First-principles data

Na₂BaPb in No. 59; DFT (r2SCAN); magnetic moment 0.0 μB per atom
full-Heusler Ru₂MnSi; DFT (r2SCAN); magnetic moment 0.0 μB per atom
Li2NiP2 in Immm; DFT (r2SCAN); magnetic moment 0.0 μB per atom
monoclinic TbNbO₄; DFT (r2SCAN) (remark: 4f moments left out); magnetic moment 0.0 μB per atom
SrCdSn₂O₆ in No. 146; DFT (r2SCAN); magnetic moment 0.0 μB per atom
TaNiPt2 in P21; DFT (r2SCAN); magnetic moment 0.0 μB per atom
TiTe in No. 187; rev-vdW-DF2; magnetic moment 0.0 μB per atom
Gd₂Re₂B₂C in No. 12; DFT (r2SCAN) (remark: the magnetic order is undecided); magnetic moment 0.0 μB per atom
ScBeB in No. 187; r2SCAN+rVV10; magnetic moment 0.0 μB per atom
LiMgPtSi in F-43m; DFT (r2SCAN); magnetic moment 0.0 μB per atom
TiIrSi in No. 62; DFT (r2SCAN); magnetic moment 0.0 μB per atom
PbSi₅O₁₂ in No. 12; DFT (r2SCAN); magnetic moment 0.0 μB per atom
KLa₃O₂N₂ in No. 8; r2SCAN+rVV10; magnetic moment 0.0 μB per atom
Li₂IrPt in No. 187; DFT (r2SCAN); magnetic moment 0.0 μB per atom
CrGe₂ in No. 139; DFT (r2SCAN); magnetic moment 0.0 μB per atom
Sc₂ZrO₅ in No. 2; DFT (r2SCAN); magnetic moment 0.0 μB per atom
Li₂MgSnTe₄ in No. 31; r2SCAN+rVV10; magnetic moment 0.0 μB per atom
Cs2ZrTeI4 in P4mm; DFT (r2SCAN); magnetic moment 0.0 μB per atom
Mg(ClO₂)₂ in No. 2; r2SCAN+rVV10; magnetic moment 0.0 μB per atom
ThNbB₄ in No. 191; DFT-PBEsol; magnetic moment 0.0 μB per atom
KLaTi₂O₆ in No. 146; DFT (r2SCAN); magnetic moment 0.0 μB per atom
Ba₃Ag₂ in No. 65; DFT (r2SCAN); magnetic moment 0.2 μB per atom
Ti₂Fe₃Sb₂ in No. 160; DFT (r2SCAN); magnetic moment 0.0 μB per atom
Ag₂HgBr₄ in No. 82; DFT (r2SCAN); magnetic moment 0.0 μB per atom